Computed values

Mg6Ir2Ag in P-3m1 by r2SCAN+SOC → DOS near E<sub>F</sub> (about ±0.2 eV) 0.405 states/eV per atom
yttrium platinum borocarbide (YPt<sub>2</sub>B<sub>2</sub>C) in #139, neutral C self-interstitial, 30 atoms per supercell by PBEsol → DOS near E<sub>F</sub> (about ±0.4 eV) 0.272 states/eV per atom
AlCaIr<sub>2</sub>Zr (100) in #119, 8.4 Å thick by r2SCAN → DOS near E<sub>F</sub> (about ±0.2 eV) 0.496 states/eV per atom
GeSi<sub>5</sub> in #25 by r2SCAN → theoretical largest gap near E<sub>F</sub> 0.656 eV, theoretical energy gap between occupied and unoccupied states 0.656 eV